{"compound": "cubic SrTiO3", "space_group": "Pm-3m", "system": "Ga substituting for Ti, 1 in 8", "method": "WC", "remark": "doubtful: it includes the strain energy of another functional's geometry", "substitution energy [eV]": 5.96}
{"compound": "trigonal ordered In0.75Ga0.25Te0.5Se0.5", "space_group": "#156", "system": "Ge incorporated on the In sublattice (Ge_In) (next to 1 In and 3 Te), 1 in 12", "method": "DFT-LDA", "remark": "doubtful: it includes the strain energy of another functional's geometry", "substitution energy [eV]": 1.14}
{"compound": "6H-ZnSe", "system": "Al incorporated on the Zn sublattice (Al_Zn) (site 1 of 3), 1 in 18", "method": "GGA-PBE", "remark": "doubtful: it includes the strain energy of another functional's geometry", "substitution energy [eV]": 0.83}
{"compound": "KFeTe2", "space_group": "C2/c", "system": "Co substituting for Fe, under +3% of biaxial strain in the (010) plane, 1 in 8", "method": "r²SCAN", "remark": "doubtful: it includes the strain energy of another functional's geometry", "substitution energy [eV]": 0.72}
{"compound": "tetragonal tantalum titanium carbide Ta2TiC3", "space_group": "#139", "system": "Mn incorporated on the Ti sublattice (Mn_Ti), 1 in 5", "method": "GGA-PBEsol", "substitution energy [eV]": 3.15}
{"compound": "fluorite-type CoSi2", "system": "Au incorporated on the Co sublattice (Au_Co), 1 in 8", "method": "PET-OMat-S (machine-learned potential)", "substitution energy [eV]": 1.73}
{"compound": "rock-salt CaTe", "space_group": "Fm-3m", "system": "Br substituting for Te, 1 in 16", "method": "r2SCAN+SOC", "remark": "doubtful: it includes the strain energy of another functional's geometry", "substitution energy [eV]": 0.45}
{"compound": "rhombohedral Ni-Al compound Ni2Al5", "space_group": "#166", "system": "Si incorporated on the Al sublattice (Si_Al) (site 2 of 3), 1 in 20", "method": "GGA-PBE", "remark": "doubtful: it includes the strain energy of another functional's geometry", "substitution energy [eV]": 0.29}
{"compound": "CaF2-type NiSi2", "system": "Ge incorporated on the Si sublattice (Ge_Si), 1 in 16", "method": "DFT-LDA", "remark": "doubtful: it includes the strain energy of another functional's geometry", "substitution energy [eV]": 0.53}
{"compound": "kotulskite (PdTe)", "system": "In incorporated on the Pd sublattice (In_Pd), 1 in 16", "method": "r²SCAN", "substitution energy [eV]": 0.59}
{"compound": "trigonal TaSiC2", "space_group": "#156", "system": "As incorporated on the C sublattice (As_C) (next to 1 Si and 3 Ta), 1 in 16", "method": "MACE-MPA-0 (machine-learned potential)", "substitution energy [eV]": 1.18}
{"compound": "tetragonal ZrSiS", "space_group": "#129", "system": "Cl incorporated on the S sublattice (Cl_S), 1 in 8", "method": "r²SCAN", "substitution energy [eV]": 0.75}
{"compound": "trigonal ordered Ga0.625Al0.375Se", "space_group": "#156", "system": "Si incorporated on the Al sublattice (Si_Al) (site 2 of 3), 1 in 12", "method": "MACE-MPA-0 (machine-learned potential)", "remark": "doubtful: it includes the strain energy of another functional's geometry", "substitution energy [eV]": 1.33}
{"compound": "Y3Sc2Al2N7", "space_group": "R3m", "system": "O substituting for N (site 2 of 7), 1 in 21", "method": "SevenNet-l3i5 (machine-learned potential)", "substitution energy [eV]": -2.88}
{"compound": "rhombohedral Zr-Rh-Al-Pb compound Zr2Rh4AlPb", "space_group": "#166", "system": "Nb incorporated on the Zr sublattice (Nb_Zr), 1 in 8", "method": "PET-OMat-S (machine-learned potential)", "substitution energy [eV]": 1.23}
{"compound": "orthorhombic ordered W0.25Mo0.75S2", "space_group": "#25", "system": "Sc incorporated on the Mo sublattice (Sc_Mo) (site 2 of 3), 1 in 6", "method": "MACE-MPA-0+D3(BJ) (machine-learned potential)", "substitution energy [eV]": -0.21}
{"compound": "CdI2-type MgBr2", "system": "S incorporated on the Br sublattice (S_Br), under -0.5% of biaxial strain in the (0001) plane, 1 in 18", "method": "MACE-MPA-0+D3(BJ) (machine-learned potential)", "substitution energy [eV]": 1.68}
{"compound": "rhombohedral bismuth antimonide BiSb3", "space_group": "#160", "system": "Ge incorporated on the Sb sublattice (Ge_Sb) (next to 6 Sb), 1 in 21", "method": "GGA-PBE", "remark": "doubtful: it includes the strain energy of another functional's geometry", "substitution energy [eV]": 0.26}
{"compound": "gamma-MgAgSb", "system": "Ge incorporated on the Sb sublattice (Ge_Sb), 1 in 8", "method": "GGA-PBEsol", "remark": "doubtful", "substitution energy [eV]": 0.42}
{"compound": "trigonal ordered TiS0.5Se1.5", "space_group": "#156", "system": "W incorporated on the Ti sublattice (W_Ti) (next to 6 Se), 1 in 8", "method": "PBE+D3(BJ)", "substitution energy [eV]": 1.84}
{"compound": "B1 YN", "system": "Hf incorporated on the Y sublattice (Hf_Y), 1 in 16", "method": "rev-vdW-DF2", "remark": "doubtful: it includes the strain energy of another functional's geometry", "substitution energy [eV]": -0.54}
{"compound": "InSnO3Br", "space_group": "Pmmm", "system": "Sb substituting for Sn, 1 in 4", "method": "PET-MAD-S 1.6 (machine-learned potential)", "substitution energy [eV]": 0.34}
{"compound": "hexagonal ordered Si0.5Ge0.5", "space_group": "#187", "system": "In incorporated on the Si sublattice (In_Si), 1 in 18", "method": "RPBE", "remark": "doubtful: it includes the strain energy of another functional's geometry", "substitution energy [eV]": 0.95}
{"compound": "trigonal gallium aluminum arsenide GaAl2As3", "space_group": "#156", "system": "In incorporated on the Ga sublattice (In_Ga) (site 2 of 2), 1 in 8", "method": "DFT-LDA", "remark": "doubtful: it includes the strain energy of another functional's geometry", "substitution energy [eV]": 0.34}